| Formula | Space group | Method | Modulus of rigidity (G) [GPa] | Young's modulus (Y) [GPa] | ν | Crystal density [g/cc] | Hydrostatic bulk modulus [GPa] | Universal elastic anisotropy (A_U) | experiment |
|---|---|---|---|---|---|---|---|---|---|
| cubic Sc4RhIn | F-43m | r2SCAN | 37.2 | 96.8 | 0.30 | 5.06 | 80.6 | 0.04 | - |
| hexagonal Hf3MnAl3Si2 | P-62m | r2SCAN | 91.2 | 224 | 0.23 | 8.27 | 136 | 0.30 | - |
| orthorhombic CaZnIn | Pnma | r2SCAN | 33.2 | 81.4 | 0.22 | 5.16 | 48.5 | 0.25 | - |
| tetragonal Sc3Rh2Pt | P4/mmm | r2SCAN | 24.1 | 68.7 | 0.42 | 8.75 | 148 | 27 | - |
| FeCo5Ge3 | P63/mcm | r2SCAN | 57.9 | 157 | 0.36 | 9.01 | 188 | 1.3 | - |
| AgZnIrF6 | P-31c | r2SCAN | 14.6 | 40.2 | 0.38 | 6.19 | 47.1 | 1.1 | - |
| rock salt HfN | Fm-3m | r2SCAN | 164 | 413 | 0.26 | 13.8 | 284 | 0.56 | shear modulus = 202 GPa (cubic), Young's modulus = 464 GPa (NaCl type), Poisson's ratio = 0.25 (cubic), density = 14 g/cm³ (theoretical density), bulk modulus = 260 GPa |
| orthorhombic HoCoGa | Pnma | r2SCAN | 47.8 | 120 | 0.26 | 9.18 | 82.5 | 0.25 | - |
| cubic RhAl7 | Fm-3m | r2SCAN | 44.8 | 120 | 0.33 | 4.02 | 120 | 1.0 | - |
| orthorhombic Mo3FeB3 | Cmcm | r2SCAN | 189 | 468 | 0.24 | 8.64 | 300 | 0.17 | - |
| rhombohedral Sc8C3OSe3 | R-3m | r2SCAN | 80.5 | 196 | 0.22 | 4.33 | 115 | 0.18 | - |
| monoclinic Ca2MgPt2In3 | Cm | r2SCAN | 25.3 | 67.5 | 0.34 | 7.71 | 67.9 | 2.5 | - |
| orthorhombic Ba6MgIn5 | Cmmm | r2SCAN | 14.0 | 34.7 | 0.24 | 4.99 | 22.6 | 1.7 | - |
| HfZrBiSb | P-6m2 | r²SCAN+rVV10 | 46.3 | 120 | 0.30 | 9.92 | 98.6 | 2.0 | - |
| triclinic Ag(C6H6N4)(PF6) | P-1 | r²SCAN+rVV10 | 10.6 | 28.1 | 0.32 | 2.54 | 18.8 | 8.1 | - |
| orthorhombic Sr2PdF6 | Cmce | r2SCAN | 27.7 | 73.6 | 0.33 | 4.70 | 71.9 | 0.15 | - |